Relaxed structures from a DFT study of these cases:
- a 2-atom Sb cluster on θ-TaN(0001), with a full layer of NH in the places of the next N
- a single Sb adatom on θ-TaN(0001), with a full layer of NH in the places of the next N
- a 3-atom Sb cluster on θ-TaN(0001), with a full layer of NH in the places of the next N
- a 4-atom Sb cluster on θ-TaN(0001), with a full layer of NH in the places of the next N

They can include metastable forms and reference structures, such as a clean host or a free molecule. Learned potentials proposed many of the starting structures, and made any amorphous part.

A slab (H12N48SbTa48), relaxed in PBEsol with the first 36 atoms held:
109
Lattice="10.1499 0 0 -5.0749 8.79 0 0 0 29.4" pbc="T T F"
Ta 0 0 2
Ta 5.075 0 2
Ta 2.537 1.465 2
Ta 7.612 1.465 2
Ta 0 2.93 2
Ta 5.075 2.93 2
Ta -2.538 4.395 2
Ta 2.537 4.395 2
Ta 0 5.86 2
Ta 5.075 5.86 2
Ta -2.538 7.325 2
Ta 2.537 7.325 2
N 3.383 0 3.44
N 8.458 0 3.44
N 0.846 1.465 3.44
N 5.921 1.465 3.44
N -1.692 2.93 3.44
N 3.383 2.93 3.44
N 0.846 4.395 3.44
N 5.921 4.395 3.44
N -1.692 5.86 3.44
N 3.383 5.86 3.44
N -4.229 7.325 3.44
N 0.846 7.325 3.44
Ta 0 0 4.88
Ta 5.075 0 4.88
Ta 2.537 1.465 4.88
Ta 7.612 1.465 4.88
Ta 0 2.93 4.88
Ta 5.075 2.93 4.88
Ta -2.538 4.395 4.88
Ta 2.537 4.395 4.88
Ta 0 5.86 4.88
Ta 5.075 5.86 4.88
Ta -2.538 7.325 4.88
Ta 2.537 7.325 4.88
N 8.458 0 6.308
N 0.845 1.464 6.306
N 5.92 1.465 6.308
N 3.384 2.93 6.306
N 8.456 2.93 6.307
N 0.845 4.396 6.306
N 5.92 4.395 6.308
N -1.692 5.86 6.308
N 3.384 5.861 6.307
N -4.229 7.325 6.308
N 0.846 7.325 6.308
N -1.691 8.789 6.307
Ta 0 0 7.757
Ta 2.538 1.463 7.752
Ta 7.611 1.465 7.759
Ta -0.002 2.93 7.752
Ta 5.074 2.929 7.757
Ta 2.538 4.396 7.752
Ta 7.611 4.395 7.759
Ta -0.001 5.86 7.757
Ta 5.075 5.861 7.759
Ta -2.537 7.324 7.759
Ta 2.538 7.326 7.759
Ta 0 8.789 7.759
N 0.846 1.466 9.141
N 3.382 2.93 9.141
N 0.847 4.394 9.141
N 8.459 0.003 9.157
N 5.918 1.465 9.157
N 8.455 2.93 9.154
N 5.918 4.395 9.157
N -1.69 5.858 9.157
N 3.385 5.863 9.154
N -4.228 7.327 9.157
N 0.847 7.323 9.157
N -1.69 8.787 9.154
Ta 0.002 0.005 10.62
Ta 5.074 0 10.615
Ta 2.536 1.466 10.599
Ta 7.613 1.466 10.615
Ta 0.001 2.93 10.599
Ta 5.069 2.929 10.62
Ta -2.537 4.394 10.615
Ta 2.536 4.393 10.598
Ta 0.002 5.855 10.62
Ta 5.074 5.859 10.615
Ta -2.537 7.326 10.614
Ta 2.537 7.324 10.615
N 3.381 0.006 11.836
N 0.853 1.477 11.826
N 5.923 1.466 11.84
N -1.686 2.931 11.836
N 3.37 2.93 11.826
N 0.852 4.384 11.826
N 5.923 4.395 11.84
N -1.692 5.863 11.84
N 3.38 5.855 11.835
N 0.845 7.327 11.84
N 5.919 7.324 11.84
N 3.383 8.789 11.84
H 8.478 0.011 12.862
H 3.351 0.064 12.858
H 0.875 1.515 12.878
H 5.908 1.48 12.862
H -1.62 2.934 12.858
H 3.329 2.935 12.878
H 0.877 4.35 12.878
H 5.906 4.387 12.862
H 3.351 5.804 12.858
H -1.672 5.856 12.862
H -4.23 7.348 12.862
H 0.846 7.309 12.862
Sb 1.691 2.931 14.641

A slab (H12N48SbTa48), relaxed in PBEsol with the first 36 atoms held:
109
Lattice="10.1499 0 0 -5.0749 8.79 0 0 0 29.4" pbc="T T F"
Ta 0 0 2
Ta 5.075 0 2
Ta 2.537 1.465 2
Ta 7.612 1.465 2
Ta 0 2.93 2
Ta 5.075 2.93 2
Ta -2.538 4.395 2
Ta 2.537 4.395 2
Ta 0 5.86 2
Ta 5.075 5.86 2
Ta -2.538 7.325 2
Ta 2.537 7.325 2
N 3.383 0 3.44
N 8.458 0 3.44
N 0.846 1.465 3.44
N 5.921 1.465 3.44
N -1.692 2.93 3.44
N 3.383 2.93 3.44
N 0.846 4.395 3.44
N 5.921 4.395 3.44
N -1.692 5.86 3.44
N 3.383 5.86 3.44
N -4.229 7.325 3.44
N 0.846 7.325 3.44
Ta 0 0 4.88
Ta 5.075 0 4.88
Ta 2.537 1.465 4.88
Ta 7.612 1.465 4.88
Ta 0 2.93 4.88
Ta 5.075 2.93 4.88
Ta -2.538 4.395 4.88
Ta 2.537 4.395 4.88
Ta 0 5.86 4.88
Ta 5.075 5.86 4.88
Ta -2.538 7.325 4.88
Ta 2.537 7.325 4.88
N 3.382 0 6.308
N 8.46 0 6.312
N 0.846 1.465 6.31
N 5.921 1.466 6.308
N -1.692 2.929 6.31
N 3.382 2.932 6.312
N 0.845 4.395 6.31
N 5.92 4.395 6.31
N -1.693 5.859 6.312
N 3.383 5.86 6.31
N -4.229 7.325 6.31
N 0.846 7.324 6.308
Ta 5.075 0.001 7.745
Ta 0.006 0.001 7.761
Ta 2.539 1.467 7.757
Ta 7.613 1.464 7.757
Ta 0 2.93 7.761
Ta 5.073 2.93 7.757
Ta 2.535 4.401 7.761
Ta 7.61 4.391 7.761
Ta -0.001 5.861 7.757
Ta 5.075 5.861 7.761
Ta -2.536 7.324 7.756
Ta 2.538 7.327 7.757
N 3.398 0 9.165
N 8.464 -0.001 9.165
N 0.859 1.469 9.166
N 5.913 1.452 9.166
N 3.38 2.935 9.164
N 8.454 2.917 9.166
N 0.835 4.405 9.165
N 5.911 4.385 9.165
N -1.695 5.854 9.165
N 3.38 5.873 9.166
N -4.216 7.321 9.165
N 0.838 7.338 9.165
Ta 7.624 1.44 10.619
Ta 2.552 1.488 10.619
Ta -0.001 2.93 10.613
Ta 5.047 2.928 10.619
Ta 2.523 4.418 10.629
Ta 7.599 4.372 10.628
Ta -0.028 5.861 10.619
Ta 5.075 5.86 10.613
Ta -2.523 7.301 10.618
Ta 2.55 7.349 10.619
Ta -5.048 8.789 10.629
Ta -0.001 8.789 10.573
N 8.485 -0.001 11.86
N 0.858 1.471 11.863
N 8.457 2.914 11.861
N 3.369 2.953 11.86
N 0.832 4.402 11.863
N 5.907 4.386 11.861
N -1.706 5.836 11.86
N 3.382 5.874 11.862
N -4.216 7.316 11.863
N 5.925 1.474 11.984
N 0.848 7.316 11.993
N -1.7 8.788 11.994
H 6.307 2.124 12.686
H 1.237 6.644 12.671
H -2.482 8.785 12.666
H 8.502 0.005 12.882
H 0.817 1.541 12.881
H -1.618 2.922 12.88
H 3.366 2.97 12.882
H 0.798 4.336 12.882
H 5.877 4.454 12.88
H -1.712 5.825 12.882
H 3.463 5.873 12.881
H 5.893 7.253 12.882
Sb -0.01 8.778 13.397

A slab (H12N48SbTa48, net moment 3.9 μB), relaxed in r2SCAN+rVV10 with the first 36 atoms held:
109
Lattice="10.1499 0 0 -5.0749 8.79 0 0 0 29.4" pbc="T T F"
Ta 0 0 2
Ta 5.075 0 2
Ta 2.537 1.465 2
Ta 7.612 1.465 2
Ta 0 2.93 2
Ta 5.075 2.93 2
Ta -2.538 4.395 2
Ta 2.537 4.395 2
Ta 0 5.86 2
Ta 5.075 5.86 2
Ta -2.538 7.325 2
Ta 2.537 7.325 2
N 3.383 0 3.44
N 8.458 0 3.44
N 0.846 1.465 3.44
N 5.921 1.465 3.44
N -1.692 2.93 3.44
N 3.383 2.93 3.44
N 0.846 4.395 3.44
N 5.921 4.395 3.44
N -1.692 5.86 3.44
N 3.383 5.86 3.44
N -4.229 7.325 3.44
N 0.846 7.325 3.44
Ta 0 0 4.88
Ta 5.075 0 4.88
Ta 2.537 1.465 4.88
Ta 7.612 1.465 4.88
Ta 0 2.93 4.88
Ta 5.075 2.93 4.88
Ta -2.538 4.395 4.88
Ta 2.537 4.395 4.88
Ta 0 5.86 4.88
Ta 5.075 5.86 4.88
Ta -2.538 7.325 4.88
Ta 2.537 7.325 4.88
N 3.381 0 6.314
N 8.46 0 6.317
N 0.846 1.465 6.316
N 5.921 1.466 6.314
N -1.692 2.929 6.316
N 3.382 2.931 6.317
N 0.845 4.395 6.316
N 5.92 4.395 6.316
N -1.693 5.859 6.317
N 3.383 5.861 6.316
N -4.229 7.325 6.316
N 0.846 7.324 6.314
Ta 0.005 0 7.773
Ta 5.075 0 7.754
Ta 2.538 1.467 7.768
Ta 7.614 1.464 7.768
Ta 0 2.93 7.773
Ta 5.073 2.931 7.769
Ta 2.534 4.4 7.773
Ta 7.609 4.39 7.773
Ta -0.002 5.86 7.769
Ta 5.075 5.86 7.773
Ta -2.537 7.323 7.768
Ta 2.539 7.326 7.768
N 3.397 0 9.18
N 8.463 0 9.183
N 0.86 1.468 9.183
N 5.914 1.453 9.18
N 3.38 2.934 9.183
N 8.453 2.916 9.182
N 0.836 4.406 9.183
N 5.911 4.384 9.183
N -1.694 5.856 9.183
N 3.379 5.874 9.183
N -4.215 7.322 9.183
N 0.839 7.337 9.18
Ta 5.075 0 10.577
Ta 7.624 1.441 10.645
Ta 2.552 1.487 10.645
Ta 0 2.93 10.637
Ta 5.048 2.929 10.646
Ta -0.027 5.861 10.646
Ta 5.075 5.86 10.637
Ta -2.523 7.303 10.645
Ta 2.549 7.349 10.645
Ta 0.025 0 10.654
Ta 2.524 4.417 10.654
Ta 7.599 4.373 10.654
N 8.484 0 11.889
N 0.858 1.473 11.89
N 8.458 2.915 11.89
N 3.37 2.953 11.889
N 0.832 4.402 11.89
N 5.907 4.388 11.89
N -1.705 5.837 11.889
N 3.383 5.875 11.891
N -4.217 7.317 11.89
N 5.914 1.458 12.056
N 0.838 7.332 12.057
N -1.682 8.789 12.057
H 2.602 0.003 12.701
H 6.319 2.131 12.706
H 1.247 6.657 12.702
H 8.512 0 12.902
H 0.815 1.54 12.9
H -1.611 2.92 12.901
H 3.356 2.977 12.902
H 0.797 4.332 12.901
H 5.872 4.457 12.901
H -1.719 5.813 12.902
H 3.464 5.87 12.901
H 5.89 7.25 12.9
Sb -0.003 8.788 13.402

A slab (H12N48SbTa48), relaxed in RPBE with the first 36 atoms held:
109
Lattice="10.1499 0 0 -5.0749 8.79 0 0 0 29.4" pbc="T T F"
Ta 0 0 2
Ta 5.075 0 2
Ta 2.537 1.465 2
Ta 7.612 1.465 2
Ta 0 2.93 2
Ta 5.075 2.93 2
Ta -2.538 4.395 2
Ta 2.537 4.395 2
Ta 0 5.86 2
Ta 5.075 5.86 2
Ta -2.538 7.325 2
Ta 2.537 7.325 2
N 3.383 0 3.44
N 8.458 0 3.44
N 0.846 1.465 3.44
N 5.921 1.465 3.44
N -1.692 2.93 3.44
N 3.383 2.93 3.44
N 0.846 4.395 3.44
N 5.921 4.395 3.44
N -1.692 5.86 3.44
N 3.383 5.86 3.44
N -4.229 7.325 3.44
N 0.846 7.325 3.44
Ta 0 0 4.88
Ta 5.075 0 4.88
Ta 2.537 1.465 4.88
Ta 7.612 1.465 4.88
Ta 0 2.93 4.88
Ta 5.075 2.93 4.88
Ta -2.538 4.395 4.88
Ta 2.537 4.395 4.88
Ta 0 5.86 4.88
Ta 5.075 5.86 4.88
Ta -2.538 7.325 4.88
Ta 2.537 7.325 4.88
N 3.382 0 6.336
N 8.46 0 6.34
N 0.846 1.465 6.337
N 5.921 1.466 6.337
N -1.692 2.929 6.337
N 3.382 2.931 6.34
N 0.845 4.396 6.337
N 5.92 4.395 6.337
N -1.693 5.859 6.339
N 3.383 5.861 6.337
N -4.229 7.325 6.337
N 0.846 7.324 6.336
Ta 0.005 0 7.817
Ta 5.075 0 7.803
Ta 2.538 1.466 7.812
Ta 7.613 1.463 7.812
Ta 0 2.93 7.816
Ta 5.073 2.93 7.813
Ta 2.535 4.4 7.817
Ta 7.609 4.39 7.817
Ta -0.002 5.86 7.812
Ta 5.075 5.86 7.816
Ta -2.537 7.324 7.812
Ta 2.538 7.327 7.812
N 3.398 0 9.248
N 8.463 0 9.247
N 0.86 1.469 9.246
N 5.913 1.452 9.248
N 3.38 2.934 9.247
N 8.454 2.915 9.246
N 0.835 4.406 9.246
N 5.91 4.384 9.246
N -1.694 5.856 9.247
N 3.379 5.875 9.246
N -4.214 7.321 9.246
N 0.838 7.338 9.248
Ta 0.028 0 10.739
Ta 5.075 0 10.685
Ta 7.624 1.44 10.733
Ta 2.553 1.488 10.732
Ta 0 2.93 10.722
Ta 5.047 2.927 10.733
Ta 2.523 4.419 10.739
Ta 7.598 4.371 10.739
Ta -0.028 5.862 10.732
Ta 5.075 5.86 10.722
Ta -2.522 7.302 10.732
Ta 2.549 7.35 10.732
N 8.49 0 11.996
N 0.856 1.472 11.998
N 8.459 2.917 11.998
N 3.367 2.958 11.996
N 0.834 4.4 11.998
N 5.909 4.39 11.998
N -1.708 5.832 11.995
N 3.384 5.873 11.998
N -4.219 7.318 11.998
N 3.378 -0.001 12.162
N 5.923 1.473 12.155
N 0.847 7.319 12.161
H 6.311 2.126 12.839
H 1.24 6.652 12.827
H -2.476 8.789 12.824
H 8.513 0.001 13.015
H 0.816 1.538 13.014
H -1.616 2.92 13.014
H 3.356 2.978 13.015
H 0.797 4.334 13.014
H 5.874 4.454 13.014
H -1.719 5.812 13.014
H 3.461 5.87 13.014
H 5.891 7.252 13.014
Sb -0.007 8.783 13.579

A slab (H12N48SbTa48, net moment 2.8 μB), relaxed in PBEsol with the first 36 atoms held:
109
Lattice="10.1499 0 0 -5.0749 8.79 0 0 0 29.4" pbc="T T F"
Ta 0 0 2
Ta 5.075 0 2
Ta 2.537 1.465 2
Ta 7.612 1.465 2
Ta 0 2.93 2
Ta 5.075 2.93 2
Ta -2.538 4.395 2
Ta 2.537 4.395 2
Ta 0 5.86 2
Ta 5.075 5.86 2
Ta -2.538 7.325 2
Ta 2.537 7.325 2
N 3.383 0 3.44
N 8.458 0 3.44
N 0.846 1.465 3.44
N 5.921 1.465 3.44
N -1.692 2.93 3.44
N 3.383 2.93 3.44
N 0.846 4.395 3.44
N 5.921 4.395 3.44
N -1.692 5.86 3.44
N 3.383 5.86 3.44
N -4.229 7.325 3.44
N 0.846 7.325 3.44
Ta 0 0 4.88
Ta 5.075 0 4.88
Ta 2.537 1.465 4.88
Ta 7.612 1.465 4.88
Ta 0 2.93 4.88
Ta 5.075 2.93 4.88
Ta -2.538 4.395 4.88
Ta 2.537 4.395 4.88
Ta 0 5.86 4.88
Ta 5.075 5.86 4.88
Ta -2.538 7.325 4.88
Ta 2.537 7.325 4.88
N 3.382 0 6.307
N 8.458 0 6.308
N 0.845 1.465 6.308
N 5.921 1.466 6.307
N -1.692 2.93 6.308
N 3.383 2.93 6.308
N 0.846 4.395 6.308
N 5.921 4.395 6.308
N -1.692 5.86 6.308
N 3.383 5.86 6.308
N -4.23 7.325 6.308
N 0.846 7.325 6.307
Ta -0.001 0 7.758
Ta 5.075 0 7.755
Ta 2.537 1.465 7.758
Ta 7.612 1.465 7.758
Ta 0 2.93 7.759
Ta 5.075 2.93 7.758
Ta -2.538 4.395 7.758
Ta 2.537 4.395 7.758
Ta 0 5.859 7.758
Ta 5.075 5.86 7.759
Ta -2.538 7.325 7.758
Ta 2.538 7.324 7.758
N 3.384 0 9.152
N 8.457 0 9.156
N 0.845 1.464 9.157
N 5.92 1.465 9.152
N -1.692 2.931 9.157
N 3.384 2.929 9.156
N 0.846 4.395 9.157
N 5.921 4.395 9.157
N -1.691 5.861 9.156
N 3.383 5.86 9.157
N -4.23 7.326 9.157
N 0.845 7.326 9.152
Ta 5.075 0 10.605
Ta 10.149 0 10.614
Ta 2.538 1.464 10.613
Ta 7.611 1.465 10.613
Ta 0 2.93 10.613
Ta 5.075 2.929 10.613
Ta -2.538 4.395 10.614
Ta 2.538 4.394 10.614
Ta 0 5.861 10.613
Ta 5.075 5.86 10.613
Ta -2.537 7.326 10.613
Ta 2.536 7.325 10.613
N 3.382 0 11.835
N 8.458 0 11.842
N 0.845 1.466 11.842
N 5.922 1.467 11.835
N -1.691 2.931 11.843
N 3.384 2.93 11.842
N 0.846 4.394 11.842
N 5.921 4.396 11.843
N -1.691 5.861 11.842
N 3.384 5.86 11.843
N 0.847 7.324 11.835
N 5.92 7.325 11.842
H 3.422 0.001 12.868
H 8.429 0.002 12.863
H 5.903 1.434 12.867
H 0.856 1.464 12.863
H 3.399 2.906 12.863
H 8.452 2.925 12.863
H 0.845 4.407 12.863
H 5.92 4.387 12.863
H -1.676 5.888 12.863
H 3.377 5.869 12.863
H -4.218 7.33 12.863
H 0.828 7.36 12.867
Sb 5.074 0 14.999

A slab (H12N48SbTa48, net moment 2.8 μB), relaxed in PBEsol with the first 36 atoms held:
109
Lattice="10.1499 0 0 -5.0749 8.79 0 0 0 29.4" pbc="T T F"
Ta 0 0 2
Ta 5.075 0 2
Ta 2.537 1.465 2
Ta 7.612 1.465 2
Ta 0 2.93 2
Ta 5.075 2.93 2
Ta -2.538 4.395 2
Ta 2.537 4.395 2
Ta 0 5.86 2
Ta 5.075 5.86 2
Ta -2.538 7.325 2
Ta 2.537 7.325 2
N 3.383 0 3.44
N 8.458 0 3.44
N 0.846 1.465 3.44
N 5.921 1.465 3.44
N -1.692 2.93 3.44
N 3.383 2.93 3.44
N 0.846 4.395 3.44
N 5.921 4.395 3.44
N -1.692 5.86 3.44
N 3.383 5.86 3.44
N -4.229 7.325 3.44
N 0.846 7.325 3.44
Ta 0 0 4.88
Ta 5.075 0 4.88
Ta 2.537 1.465 4.88
Ta 7.612 1.465 4.88
Ta 0 2.93 4.88
Ta 5.075 2.93 4.88
Ta -2.538 4.395 4.88
Ta 2.537 4.395 4.88
Ta 0 5.86 4.88
Ta 5.075 5.86 4.88
Ta -2.538 7.325 4.88
Ta 2.537 7.325 4.88
N 3.383 0 6.308
N 8.458 -0.001 6.308
N 0.846 1.465 6.308
N 5.92 1.465 6.308
N -1.692 2.929 6.307
N 3.383 2.93 6.308
N 0.846 4.395 6.308
N 5.92 4.395 6.307
N -1.692 5.861 6.308
N 3.383 5.86 6.308
N -4.229 7.325 6.308
N 0.846 7.325 6.309
Ta 0 0 7.759
Ta 5.075 0 7.759
Ta 2.537 1.465 7.759
Ta 7.612 1.464 7.757
Ta 0 2.93 7.757
Ta 5.074 2.93 7.757
Ta -2.538 4.395 7.755
Ta 2.537 4.395 7.759
Ta 0 5.861 7.758
Ta 5.074 5.86 7.758
Ta -2.537 7.326 7.758
Ta 2.537 7.325 7.759
N 3.384 0 9.158
N 8.459 0 9.158
N 0.845 1.464 9.158
N 5.921 1.466 9.156
N -1.692 2.93 9.152
N 3.382 2.931 9.158
N 0.844 4.395 9.157
N 5.921 4.395 9.152
N -1.692 5.86 9.153
N 3.383 5.859 9.158
N -4.229 7.324 9.157
N 0.845 7.326 9.158
Ta 0 -0.001 10.615
Ta 5.075 0 10.615
Ta 2.537 1.465 10.614
Ta 7.612 1.466 10.612
Ta -0.002 2.931 10.613
Ta 5.075 2.93 10.612
Ta -2.538 4.394 10.605
Ta 2.537 4.395 10.615
Ta -0.002 5.86 10.614
Ta 5.076 5.859 10.613
Ta -2.537 7.324 10.614
Ta 2.538 7.325 10.614
N 3.383 0.001 11.843
N 8.458 -0.001 11.843
N 0.847 1.465 11.843
N 5.921 1.466 11.842
N 3.382 2.929 11.843
N 8.459 2.926 11.834
N 0.845 4.395 11.843
N 5.917 4.394 11.835
N -1.692 5.86 11.838
N 3.382 5.861 11.843
N -4.229 7.324 11.843
N 0.847 7.325 11.843
H 8.455 0.016 12.863
H 0.835 1.475 12.863
H 5.939 1.497 12.863
H 3.398 2.935 12.863
H 8.438 2.954 12.868
H 0.818 4.393 12.864
H 5.953 4.39 12.868
H -1.712 5.824 12.868
H 3.396 5.857 12.863
H 0.841 7.321 12.864
H 5.932 7.3 12.864
H -1.693 8.784 12.864
Sb 7.549 4.27 14.998

A slab (H12N48SbTa48, net moment 4.2 μB), relaxed in r2SCAN+rVV10 with the first 36 atoms held:
109
Lattice="10.1499 0 0 -5.0749 8.79 0 0 0 29.4" pbc="T T F"
Ta 0 0 2
Ta 5.075 0 2
Ta 2.537 1.465 2
Ta 7.612 1.465 2
Ta 0 2.93 2
Ta 5.075 2.93 2
Ta -2.538 4.395 2
Ta 2.537 4.395 2
Ta 0 5.86 2
Ta 5.075 5.86 2
Ta -2.538 7.325 2
Ta 2.537 7.325 2
N 3.383 0 3.44
N 8.458 0 3.44
N 0.846 1.465 3.44
N 5.921 1.465 3.44
N -1.692 2.93 3.44
N 3.383 2.93 3.44
N 0.846 4.395 3.44
N 5.921 4.395 3.44
N -1.692 5.86 3.44
N 3.383 5.86 3.44
N -4.229 7.325 3.44
N 0.846 7.325 3.44
Ta 0 0 4.88
Ta 5.075 0 4.88
Ta 2.537 1.465 4.88
Ta 7.612 1.465 4.88
Ta 0 2.93 4.88
Ta 5.075 2.93 4.88
Ta -2.538 4.395 4.88
Ta 2.537 4.395 4.88
Ta 0 5.86 4.88
Ta 5.075 5.86 4.88
Ta -2.538 7.325 4.88
Ta 2.537 7.325 4.88
N 3.383 0 6.314
N 8.458 0 6.315
N 0.846 1.465 6.314
N 5.92 1.465 6.314
N -1.692 2.93 6.314
N 3.383 2.93 6.315
N 0.846 4.395 6.314
N 5.921 4.395 6.314
N -1.692 5.86 6.315
N 3.383 5.86 6.314
N -4.229 7.325 6.314
N 0.846 7.325 6.314
Ta 0 0 7.77
Ta 5.075 0 7.77
Ta 2.537 1.465 7.769
Ta 7.612 1.465 7.769
Ta 0 2.93 7.77
Ta 5.075 2.93 7.769
Ta -2.538 4.395 7.77
Ta 2.537 4.395 7.77
Ta 0 5.86 7.769
Ta 5.075 5.86 7.77
Ta -2.538 7.325 7.769
Ta 2.537 7.325 7.769
N 3.39 0 9.172
N 8.458 0 9.171
N 0.843 1.47 9.174
N 5.917 1.459 9.172
N -1.686 2.93 9.174
N 3.383 2.93 9.171
N 0.843 4.39 9.174
N 5.918 4.4 9.174
N -1.692 5.86 9.171
N 3.389 5.86 9.174
N 0.842 7.331 9.172
N 5.918 7.32 9.174
Ta 5.075 0 10.641
Ta 10.136 0 10.638
Ta 2.546 1.48 10.636
Ta 7.621 1.45 10.636
Ta 0 2.93 10.642
Ta 5.057 2.93 10.636
Ta -2.531 4.407 10.638
Ta 2.544 4.383 10.638
Ta -0.018 5.86 10.636
Ta 5.075 5.86 10.642
Ta -2.529 7.31 10.636
Ta 2.546 7.34 10.636
N 3.361 0 11.861
N 8.46 0 11.867
N 0.852 1.453 11.868
N 5.932 1.484 11.861
N 3.382 2.932 11.867
N 8.445 2.93 11.868
N 0.852 4.407 11.868
N 5.927 4.383 11.868
N -1.693 5.859 11.867
N 3.37 5.86 11.868
N -4.223 7.337 11.868
N 0.857 7.306 11.861
H 3.331 0 12.878
H 8.445 0 12.879
H 0.869 1.434 12.88
H 5.947 1.51 12.878
H 3.39 2.919 12.879
H 8.419 2.925 12.88
H 0.861 4.431 12.88
H 5.936 4.359 12.88
H -1.685 5.872 12.879
H 3.345 5.865 12.88
H 0.872 7.28 12.878
H -4.206 7.356 12.88
Sb 5.074 0 15.101

A slab (H12N48SbTa48, net moment 2.9 μB), relaxed in RPBE with the first 36 atoms held:
109
Lattice="10.1499 0 0 -5.0749 8.79 0 0 0 29.4" pbc="T T F"
Ta 0 0 2
Ta 5.075 0 2
Ta 2.537 1.465 2
Ta 7.612 1.465 2
Ta 0 2.93 2
Ta 5.075 2.93 2
Ta -2.538 4.395 2
Ta 2.537 4.395 2
Ta 0 5.86 2
Ta 5.075 5.86 2
Ta -2.538 7.325 2
Ta 2.537 7.325 2
N 3.383 0 3.44
N 8.458 0 3.44
N 0.846 1.465 3.44
N 5.921 1.465 3.44
N -1.692 2.93 3.44
N 3.383 2.93 3.44
N 0.846 4.395 3.44
N 5.921 4.395 3.44
N -1.692 5.86 3.44
N 3.383 5.86 3.44
N -4.229 7.325 3.44
N 0.846 7.325 3.44
Ta 0 0 4.88
Ta 5.075 0 4.88
Ta 2.537 1.465 4.88
Ta 7.612 1.465 4.88
Ta 0 2.93 4.88
Ta 5.075 2.93 4.88
Ta -2.538 4.395 4.88
Ta 2.537 4.395 4.88
Ta 0 5.86 4.88
Ta 5.075 5.86 4.88
Ta -2.538 7.325 4.88
Ta 2.537 7.325 4.88
N 3.383 0 6.335
N 8.458 0 6.335
N 0.846 1.465 6.335
N 5.921 1.465 6.335
N -1.692 2.93 6.335
N 3.383 2.93 6.335
N 0.846 4.395 6.335
N 5.921 4.395 6.335
N -1.692 5.86 6.335
N 3.383 5.86 6.335
N -4.229 7.325 6.335
N 0.846 7.325 6.335
Ta 0 0 7.814
Ta 5.075 0 7.813
Ta 2.537 1.465 7.814
Ta 7.612 1.465 7.814
Ta 0 2.93 7.815
Ta 5.075 2.93 7.814
Ta -2.538 4.395 7.814
Ta 2.537 4.395 7.814
Ta 0 5.86 7.814
Ta 5.075 5.86 7.815
Ta -2.538 7.325 7.814
Ta 2.538 7.325 7.814
N 3.383 0 9.238
N 8.457 0 9.24
N 0.846 1.464 9.24
N 5.921 1.465 9.238
N -1.693 2.931 9.24
N 3.383 2.93 9.24
N 0.846 4.395 9.24
N 5.921 4.395 9.24
N -1.692 5.86 9.24
N 3.382 5.86 9.24
N -4.229 7.326 9.24
N 0.846 7.325 9.238
Ta 5.075 0 10.72
Ta 10.149 0 10.726
Ta 2.537 1.464 10.726
Ta 7.612 1.466 10.726
Ta 0 2.93 10.725
Ta 5.076 2.93 10.726
Ta -2.537 4.396 10.726
Ta 2.538 4.394 10.727
Ta 0.001 5.86 10.726
Ta 5.075 5.86 10.725
Ta -2.538 7.326 10.726
Ta 2.537 7.324 10.726
N 3.386 0 11.979
N 8.457 0 11.982
N 0.845 1.466 11.982
N 5.919 1.463 11.979
N -1.69 2.93 11.982
N 3.384 2.929 11.982
N 0.845 4.394 11.982
N 5.919 4.396 11.982
N -1.691 5.861 11.982
N 3.384 5.86 11.982
N 0.844 7.327 11.979
N 5.92 7.324 11.982
H 3.408 0 12.998
H 8.448 0 13
H 5.908 1.443 12.998
H 0.849 1.463 13
H 3.388 2.922 13
H 8.455 2.927 13
H 0.845 4.399 13
H 5.92 4.391 13
H -1.687 5.868 13
H 3.38 5.862 13
H -4.226 7.326 13
H 0.833 7.346 12.998
Sb -0.004 8.787 15.926
